Computed values

crystal; symmetry; system; functional; result
m-hafnium oxide; -; interstitial cobalt (Co_i), charge +2, spin 1/2, about Ci symmetry, nucleus: O with 4 Hf at 2.16 to 2.27 Å, 2.61 Å from the atom with the most spin, mean of 2 alike; HSE06; "isotropic part of the ¹⁷O hyperfine tensor -15.9 MHz; anisotropic part b of the ¹⁷O hyperfine interaction (A∥ = a_iso + 2b) -4.26 MHz; quadrupolar coupling constant χ of oxygen-17 1.21 MHz; EFG asymmetry parameter η 0.78; Voronoi spin population of the atom 0.024 electrons; PAW-sphere s spin population of the atom 0.002 electrons"
alpha-quartz SiO2; P3221; B on Si's site next to Ga on Si's site, charge -1, spin 1/2, about C1 symmetry, nucleus: O with 1 B at 1.44 Å and 1 Si at 1.60 Å, 2.31 Å from the atom with the most spin; PBEsol on HSE06 geometries; "isotropic part of the ¹⁷O hyperfine tensor -1.30 MHz; anisotropic part b of the ¹⁷O hyperfine interaction (A∥ = a_iso + 2b) -18.0 MHz; quadrupolar coupling constant χ of oxygen-17 -5.32 MHz; Voronoi spin population of the atom 0.109 electrons"